Simulation summary

## cubic Ta3TiC4 (Pm-3m)
DFT (LDA) results
density of electronic states g(E) within roughly 0.2 eV on either side of the Fermi level: 0.305 states/eV per atom

## rhombohedral Ir3PtAg (R3m), at a pressure of 2.5 GPa
DFT (r2SCAN) results
density of electronic states g(E) within roughly 0.2 eV on either side of the Fermi level: 1.099 states/eV per atom

## monoclinic Ni3Sn4 (C2/m)
hybrid DFT (HSE06) results
remark: doubtful: the average over energy may be far from the value at the Fermi level itself, and can even change the other way
density of electronic states g(E) within roughly 0.2 eV on either side of the Fermi level: 0.309 states/eV per atom

## trigonal Au5Ag4Sb (P3m1), at a pressure of 16 GPa
DFT (r2SCAN) results
density of electronic states g(E) within roughly 0.2 eV on either side of the Fermi level: 0.238 states/eV per atom

## cubic TiRuRhAl (F-43m), +1.2% isotropic strain within the (110) plane
DFT (LDA) results
density of electronic states g(E) within roughly 0.2 eV on either side of the Fermi level: 0.072 states/eV per atom
elastic strain energy: 5.181 meV/atom
avg. in-plane stress (+ = tension): 5.071 GPa

## monoclinic ordered CaAuGa1.5Al0.5 (Cm), at a pressure of 2 GPa
HLE17 results
density of electronic states g(E) within roughly 0.2 eV on either side of the Fermi level: 0.318 states/eV per atom

## monoclinic WMo2Te6 (C2/m)
SCAN+rVV10 results
remark: doubtful: the average over energy may be far from the value at the Fermi level itself, and can even change the other way
density of electronic states g(E) within roughly 0.2 eV on either side of the Fermi level: 0.543 states/eV per atom

## Mn2B2Ge (Cmmm)
DFT (r2SCAN) results
density of electronic states g(E) within roughly 0.2 eV on either side of the Fermi level: 0.570 states/eV per atom
spin polarization near the Fermi level: 8.72 %
max. atomic spin moment m_s: 1.490 μ_B